Within r²SCAN, CsPuF₅ (C2/c, No. 15) is found to have a magnetic moment on the plutonium atom of 3.45 Bohr magnetons. Within r2SCAN+rVV10, TlAmBr₃ (Cmcm, No. 63) is found to have a magnetic moment on the americium atom of 6.59 Bohr magnetons.